compound	system	theory	remark	result
(111) surface of iridium with 25% of its fcc hollows occupied by oxygen in a 2×2 superstructure	C atom (bonded to O and 3 C) of intact adsorbed tBuOH, coverage 0.98 per nm²	r2SCAN ΔSCF on r2SCAN+rVV10 geometries	not checked against measurements	core-level C 1s binding-energy shift (relative to C bonded to O and 3 C in gaseous tBuOH, after adding the adsorbate-free surface's work function) -0.23 eV; initial-state part of the C 1s shift (relative to C bonded to O and 3 C in gaseous tBuOH, after adding the adsorbate-free surface's work function) 1.66 eV; final-state (screening) part of the C 1s shift (relative to C bonded to O and 3 C in gaseous tBuOH, after adding the adsorbate-free surface's work function) -1.89 eV
a-SiO2 carrying 2.1 trimethylsilyloxy groups and 2.1 OH per square nanometre	C atom (in C6H10; bonded to 2 C, and to C of the surface) of reacted 3-hexyne (turned into C7H13 (with CH3 from the slab, on Si)), coverage 0.69 per nm²	r2SCAN ΔSCF on r2SCAN+rVV10 geometries	not checked against measurements; one small patch, and a learned potential made the glass; the surface is metastable, as it has a lower form; other products may be lower	core-level C 1s binding-energy shift (relative to C bonded to 2 C in gaseous hexyne) -0.58 eV; initial-state part of the C 1s shift (relative to C bonded to 2 C in gaseous hexyne) 0.63 eV; final-state (screening) part of the C 1s shift (relative to C bonded to 2 C in gaseous hexyne) -1.21 eV
amorphous Al2O3 with 7.2 F per nm²	C atom (bonded to O and 2 C; one of 2 alike) of intact adsorbed hexafluoroacetylacetone (enol), coverage 0.90 per nm²	PBEsol ΔSCF on r2SCAN+rVV10 geometries	not checked against measurements; one small patch, and a learned potential made the glass; the surface is metastable, as it has a lower form; less sure, as electrons probably drifted into a level that the hole pulls down	core-level C 1s binding-energy shift (relative to C bonded to O and 2 C in gaseous Hhfac, a mean over 2 such atoms) -0.06 eV
gaseous chlorodimethylgallium (GaMe2Cl)	C atom (bonded to 3 H and Ga; one of 2 alike), isolated molecule	all-electron r2SCAN ΔSCF on r2SCAN+rVV10 geometries	its lab check passed, but lacked some of these elements	core-level C 1s binding-energy shift (relative to C bonded to 4 H in gaseous CH4) -0.62 eV
nitrided SiO2 on 4H-SiC(11-20)	C atom (bonded to 1 C at 1.65 Å and 3 Si at 1.92 to 1.94 Å; bonded to the added C; 3.8 Å into the 4H-SiC from the interface) at C on Si's site (charge 0; 3.7 Å into the 4H-SiC from the interface) in a stack	r2SCAN ΔSCF on HSE06 geometries	atoms' shifts narrowly missed their lab check; one small model of the interface	core-level C 1s binding-energy shift (relative to the mean line inside the 4H-SiC without the defect) 0.67 eV
clean W(110) surface	C atom (bonded to 3 C and Ru) of intact adsorbed (2,4-dimethylpentadienyl)(ethylcyclopentadienyl)ruthenium, coverage 0.88 per nm²	PBEsol ΔSCF on r2SCAN+rVV10 geometries	not checked against measurements; partly dissociated, with a bond stretched by over 18%; a charge-transfer final state, so the main line may lie higher	core-level C 1s binding-energy shift (relative to C bonded to 3 C and Ru in gaseous Ru(EtCp)(dmpd), 1.42, 1.43, 1.50 and 2.23 Å from its heavy neighbours, after adding the adsorbate-free surface's work function) -0.44 eV
bare C54-phase TiSi2(001)	C atom (in C3CoO3; bonded to O and Co, and to Ti of the surface; one of 2 alike) of reacted Co(CO)3(NO) (split into C3CoO3 (on Si and Ti), N (on Si and Ti) and O (on Si and Ti)), coverage 0.64 per nm²	r2SCAN ΔSCF on r2SCAN+rVV10 geometries	not checked against measurements; the thin slab distorts; the surface is metastable, as it has a lower form; other products may be lower	core-level C 1s binding-energy shift (relative to C bonded to O and Co in gaseous Co(CO)3(NO), after adding the adsorbate-free surface's work function) -3.89 eV; initial-state part of the C 1s shift (relative to C bonded to O and Co in gaseous Co(CO)3(NO), after adding the adsorbate-free surface's work function) -0.93 eV; final-state (screening) part of the C 1s shift (relative to C bonded to O and Co in gaseous Co(CO)3(NO), after adding the adsorbate-free surface's work function) -2.96 eV
hydroxylated monoclinic HfO2(-111), with 2.3 terminal OH and 2.3 bridging OH per nm²	C atom (bonded to 2 H and 2 C; one of 2 alike) of intact adsorbed BuOH, coverage 0.76 per nm²	r2SCAN ΔSCF on r2SCAN+rVV10 geometries	not checked against measurements	core-level C 1s binding-energy shift (relative to C bonded to 2 H and 2 C in gaseous BuOH, a mean over 2 such atoms) 0.04 eV; initial-state part of the C 1s shift (relative to C bonded to 2 H and 2 C in gaseous BuOH, a mean over 2 such atoms) 1.12 eV; final-state (screening) part of the C 1s shift (relative to C bonded to 2 H and 2 C in gaseous BuOH, a mean over 2 such atoms) -1.08 eV
amorphous Si3N4 with 4.3 F and 4.3 NH per nm²	C atom (in C2H3O2; bonded to 2 O and C) of reacted acetic acid (split into C2H3O2 (on Si) and H (on N)), coverage 0.86 per nm²	HSE06 ΔSCF on r2SCAN+rVV10 geometries	not checked against measurements; one small patch, and a learned potential made the glass; the surface is metastable, as it has a lower form; other products may be lower; less sure, as electrons probably drifted into a level that the hole pulls down	core-level C 1s binding-energy shift (relative to C bonded to 2 O and C in gaseous AcOH) -1.17 eV
GaAs(100)-(2×2), ending in As dimers with one H each	C atom (in C5H16NSi, which has no bond to the surface; bonded to 3 H and Si; C-Si 1.86 Å) of reacted SiMe3(NMe2) (turned into C5H16NSi (with H from the slab, with no bond to the surface)), coverage 0.78 per nm²	HSE06 ΔSCF on r2SCAN+rVV10 geometries	not checked against measurements; other products may be lower	core-level C 1s binding-energy shift (relative to C bonded to 3 H and Si in gaseous SiMe3(NMe2)) 1.21 eV
diamond (carbon)	pair made of a substitutional S impurity and a substitutional Be impurity (SC–BeC), charge 0, atom: C with 3 C at 1.51 to 1.52 Å and 1 Be at 1.61 Å, 1.6 Å from the defect	PBEsol ΔSCF on r2SCAN geometries	such values missed their lab check; one k-point can split like atoms by about 0.3 eV	core-level C 1s binding-energy shift (relative to the perfect crystal) -2.13 eV
Si0.5Ge0.5(100) slab with one Si-bound OH and one Ge-bound H per dimer, alternating between the two sides of the row	C atom (in C2H5; bonded to 2 H and C, and to Si of the surface) of reacted ZnEt2 (split into C2H5Zn (on Ge and O) and C2H5 (on Si)), coverage 0.82 per nm²	PBEsol ΔSCF on r2SCAN+rVV10 geometries	not checked against measurements; one random arrangement of the alloy; other products may be lower	core-level C 1s binding-energy shift (relative to C bonded to 2 H, C and Zn in gaseous ZnEt2) -1.16 eV
fluorinated anatase TiO2(101), with 5.2 terminal F and 5.2 bridging F per nm²	C atom (bonded to H, N and C; one of 2 alike) of intact adsorbed pyridine, coverage 0.86 per nm²	r2SCAN ΔSCF on r2SCAN+rVV10 geometries	not checked against measurements	core-level C 1s binding-energy shift (relative to C bonded to H, N and C in gaseous pyridine) 0.80 eV; initial-state part of the C 1s shift (relative to C bonded to H, N and C in gaseous pyridine) 2.21 eV; final-state (screening) part of the C 1s shift (relative to C bonded to H, N and C in gaseous pyridine) -1.41 eV
pristine monoclinic ZrO2(-111)	C atom (in C5H7O2; bonded to O and 2 C; one of 2 alike) of reacted acetylacetone (enol) (split into C5H7O2 (on Zr) and H (on O)), coverage 0.75 per nm²	PBEsol ΔSCF on r2SCAN+rVV10 geometries	not checked against measurements; other products may be lower	core-level C 1s binding-energy shift (relative to C bonded to O and 2 C in gaseous Hacac, C-O 1.25 Å, C-C 1.43 to 1.50 Å) -0.75 eV
bare Mo(110)	C atom (bonded to 3 H and Al) of intact adsorbed AlMeCl2, coverage 0.89 per nm²	RPBE ΔSCF on r2SCAN+rVV10 geometries	not checked against measurements; at best metastable, as a reacted form is lower; a charge-transfer final state, so the main line may lie higher	core-level C 1s binding-energy shift (relative to C bonded to 3 H and Al in gaseous AlMeCl2, after adding the adsorbate-free surface's work function) -2.47 eV
clean Cu(111) surface	C atom (bonded to 2 H, O and C; one of 4 alike) of intact adsorbed Si(OEt)4, coverage 0.67 per nm²	RPBE ΔSCF on r2SCAN+rVV10 geometries	not checked against measurements	core-level C 1s binding-energy shift (relative to C bonded to 2 H, O and C in gaseous Si(OEt)4, after adding the adsorbate-free surface's work function) -0.62 eV
Ru(0001) with a quarter monolayer of atomic oxygen adsorbed at hcp hollows in a (2×2) arrangement	C atom (bonded to 2 H and 2 C; one of 2 alike) of intact adsorbed BuPO3H2, coverage 0.57 per nm²	RPBE ΔSCF on r2SCAN+rVV10 geometries	not checked against measurements	core-level C 1s binding-energy shift (relative to C bonded to 2 H and 2 C in gaseous BuPO3H2, a mean over 2 such atoms, after adding the adsorbate-free surface's work function) -1.19 eV
OH-terminated amorphous InGaZnO4 (6.9 OH nm⁻²)	C atom (in C8H19N2OW; bonded to 3 H and C; one of 6 alike) of the adsorbed product of the step O-W(NtBu)2(NMe2)* + H2O → O-W(NtBu)2(OH)* + HNMe2 (earlier: W(NtBu)2(NMe2)2 binds at O-H and loses NMe2 as HNMe2), coverage 0.86 per nm²	PBEsol ΔSCF on r2SCAN+rVV10 geometries	not checked against measurements; one small patch, and a learned potential made the glass; the surface is metastable, as it has a lower form; the product may have lower forms	core-level C 1s binding-energy shift (relative to C bonded to 3 H and C in gaseous W(NtBu)2(NMe2)2) -0.39 eV
bare zinc-blende ZnS(110)	C atom (bonded to 2 C and N) of intact adsorbed aniline, coverage 0.82 per nm²	PBEsol ΔSCF on r2SCAN+rVV10 geometries	not checked against measurements	core-level C 1s binding-energy shift (relative to C bonded to N and 2 C in gaseous aniline) -0.06 eV
bare Cu2O(111) surface	C atom (in C2H5; bonded to 3 H and C) of reacted ZnEt2 (split into C2H5Zn (on Cu and O) and C2H5O (with O from the slab, with no bond to the surface)), coverage 0.81 per nm²	r2SCAN ΔSCF on r2SCAN+rVV10 geometries	not checked against measurements; another termination may be more stable; the surface is metastable, as it has a lower form; includes a rearrangement of the slab; other products may be lower	core-level C 1s binding-energy shift (relative to C bonded to 3 H and C in gaseous ZnEt2) 0.03 eV; initial-state part of the C 1s shift (relative to C bonded to 3 H and C in gaseous ZnEt2) 1.16 eV; final-state (screening) part of the C 1s shift (relative to C bonded to 3 H and C in gaseous ZnEt2) -1.13 eV
bare RuAl(110)	C atom (bonded to H, 2 C and Ru; C-C 1.50 to 1.51 Å, C-Ru 2.14 Å) of intact adsorbed RuCp2, coverage 1.00 per nm²	RPBE ΔSCF on r2SCAN+rVV10 geometries	not checked against measurements; partly dissociated, with a bond stretched by over 18%; at best metastable, as a reacted form is lower	core-level C 1s binding-energy shift (relative to C bonded to H, 2 C and Ru in gaseous RuCp2, after adding the adsorbate-free surface's work function) -1.51 eV
hydroxylated β-Ga2O3(010), with 5.8 terminal OH and 5.8 bridging OH per nm²	C atom (in C4H10GaO3; bonded to 2 H, C and Ga; C-C 1.51 Å, C-Ga 1.98 Å) of the adsorbed product of the step O-GaEt2* + O3 → O-GaEt(CH2CH2-OOOH)* (earlier: GaEt3 binds at O-H and loses Et as C2H6), coverage 0.73 per nm²	HSE06 ΔSCF on r2SCAN+rVV10 geometries	not checked against measurements; the product may have lower forms	core-level C 1s binding-energy shift (relative to C bonded to 2 H, C and Ga in gaseous GaEt3) -0.36 eV
structurally distorted (100)-oriented cubic TaN with a bare surface	C atom (bonded to 3 H and Al, and to Ta of the surface) of intact adsorbed AlMe2Cl, coverage 0.65 per nm²	r2SCAN ΔSCF on r2SCAN+rVV10 geometries	not checked against measurements; the thin slab distorts; the surface is metastable, as it has a lower form; the slab is probably too thin, so it may be 0.4 eV off	core-level C 1s binding-energy shift (relative to C bonded to 3 H and Al in gaseous AlMe2Cl, after adding the adsorbate-free surface's work function) -1.98 eV; initial-state part of the C 1s shift (relative to C bonded to 3 H and Al in gaseous AlMe2Cl, after adding the adsorbate-free surface's work function) 0.31 eV; final-state (screening) part of the C 1s shift (relative to C bonded to 3 H and Al in gaseous AlMe2Cl, after adding the adsorbate-free surface's work function) -2.29 eV
bare In0.5Ga0.5As(110) surface	C atom (bonded to 2 C and N) of intact adsorbed aniline, coverage 0.69 per nm²	HSE06 ΔSCF on r2SCAN+rVV10 geometries	not checked against measurements; the alloy is an ordered stand-in; less sure, as electrons probably drifted into a level that the hole pulls down	core-level C 1s binding-energy shift (relative to C bonded to N and 2 C in gaseous aniline) -0.31 eV